First-principles data

compound, symmetry, method, average DOS within approximately ±0.4 eV of the Fermi level [states/eV per atom], spin polarization near the Fermi level [%], largest on-site spin moment [Bohr magnetons]
FePt2Ni, #123, PBE, 0.927, -48.13, 3.178